Formula & Symmetry & System & Method & Remark & Classical electron capture barrier at charge +1 from the configuration coordinate diagram [eV] & Marcus activation energy for electron capture by the defect in charge state +1 [eV] & Classical barrier to hole trapping by the defect in charge state 0, from configuration-coordinate curves [eV] & Marcus hole-capture barrier, q = 0 [eV] \\
\hline
rutile SnO2 & P42/mnm & Ir on Sn's site, net spin 2 μB at charge +1 and 1 μB at charge 0 & r2SCAN & such barriers missed their lab check, and real ones can be far lower & 0.00 & 0.00 & 0.11 & 0.11 \\